- bare non-crystalline InGaZnO4, surface O atom (bonded to 3 Zn, and to Ga of the adsorbate; 1.6 Å below the adsorbate-free surface's top heavy atom) beside intact adsorbed GaEt3, adsorbate coverage of 0.86 per nm²: r2SCAN+rVV10 (remark: one small patch, and a learned potential made the glass; partly dissociated, with a bond stretched by over 18%; at best metastable, as a reacted form is lower) shortest O–Zn bond 1.96 angstrom, longest O-Zn bond distance 2.10 angstrom, d(O–Ga_ads) 1.94 angstrom